At the DFT-PBEsol level, K₃W₄O₁₂ in Im3̄m (+2% axial strain in the [001] direction) shows a density of states within about 0.4 eV of the Fermi energy of 0.177 states/eV per atom, an E_strain of 7.163 meV per atom and an axial stress under uniaxial loading (tensile positive) of 9.041 GPa. At the DFT-PBEsol level, Ga₅AlN₅P in P3m1 shows a density of states within about 0.4 eV of the Fermi energy of 0.050 states/eV per atom. According to rev-vdW-DF2, GeSi₈C₃ in Cm (-1% axial strain in the [001] direction) has a density of states within about 0.4 eV of the Fermi energy of 0.096 states/eV per atom. At the revPBE level, Ti₂TaNbSi₈ in Cm shows a density of states within about 0.4 eV of the Fermi energy of 0.400 states/eV per atom.